formula  symmetry  system  theory  remark  result
ScLiSSe  P3m1  -  PET-OMat-S (machine-learned potential)  without LO-TO splitting  ω$_{max}$(Γ) 379 cm⁻¹
TiIn$_2$H$_6$  C2/m  -  HSE  -  computed energy band gap 0.0 eV
CaZrP  P4/nmm  -  GGA-PBEsol  -  E$_{form}$ -1.0 eV per atom
Ir$_2$Nb$_2$La  Fmmm  -  HSE  -  V/N 21 Å³/atom
cubic nickel diphosphide  -  -  r²SCAN  -  arithmetic mean of the Voigt and Reuss shear moduli 117.0 GPa; aggregate Young's modulus Y (VRH) 280.8 GPa; elastic stiffness constant C$_{11}$ 382.6 GPa; elastic stiffness constant C$_{12}$ 42.45 GPa; elastic stiffness constant C$_{44}$ 90.72 GPa; Hill-averaged Poisson ratio 0.200
ordered K0.75Rb0.25I  #65  -  r²SCAN  -  computed energy band gap 4.5 eV
IrCaB  P$\bar{6}$m2  -  HISS  -  computed energy band gap 0.0 eV
Pd$_2$MgCaSi$_2$  P$\bar{3}$m1  -  MS2  -  DOS within ~0.2 eV of E$_F$ 0.399 states/eV per atom
CoNiAl2  P4/mmm  -  rSCAN  -  DOS within ~0.2 eV of E$_F$ 0.249 states/eV per atom; Fermi-surface average of v$_F$ 8.063 10⁵ m/s; spin polarization near E$_F$ 31.90 %; highest spin magnetic moment among all atomic sites 0.977 μB
LaScIn2O6  R-3  -  DSH  -  computed energy band gap 5.7 eV
SnCsH  Ama2  under +2.25% shear between [010] and [100]  HSE  -  wavenumber of the lowest-lying optical phonon at the Brillouin zone centre (negative if imaginary) 31.60 cm⁻¹
MgAs$_2$O$_6$  P$\bar{3}$1m  -2.4% [11$\bar{2}$0] uniaxial strain  TPSS  -  V/N 10 Å³/atom
SnMgNa$_2$Se$_4$  I$\bar{4}$  -  HSE  -  computed energy band gap 2.7 eV
InGaAsP  P-4m2  -  HSE  -  V/N 24 Å³/atom
Bi$_2$Au$_2$K$_3$Cs  Pm  -  HSE  -  computed energy band gap 1.2 eV
Ga$_2$InBP$_4$  R3m  -  GW (G0W0@HSE06)  -  computed energy band gap 1.1 eV